First-principles data

Task: estimate the PBE result for La2 P1 Te1 in R-3m, no. 166.
Answer: energy of formation -1.67 eV/atom

Task: estimate the r2SCAN+rVV10 result for Mo2 O11 Se2 Sr1 in P-1, no. 2.
Answer: energy of formation -1.87 eV/atom

Q: What does optB86b-vdW give for Ac2 Bi1 I2 in R3m, no. 160?
A: The energy of formation is -1.21 eV/atom.

Task: estimate the r2SCAN result for Be3 N2 in P63/mmc, no. 194.
Answer: energy of formation -1.19 eV/atom
Experimentally, it has a formation enthalpy of -136.5 kcal/mol (β, hexagonal, 298 K).

Task: estimate the r2SCAN result for La1 Pt3 in Pm-3m, no. 221.
Answer: energy of formation -0.88 eV/atom

Q: What does r2SCAN give for Y5Pd2Tl in P4/mmm?
A: The energy of formation is -0.55 eV/atom.

Task: estimate the r2SCAN result for Ca1 Fe1 O3 in Imma, no. 74.
Answer: energy of formation -2.27 eV/atom

Q: What does r2SCAN+rVV10 give for Ba1 I2 O1 Pb1 in C2/m, no. 12?
A: The energy of formation is -1.77 eV/atom.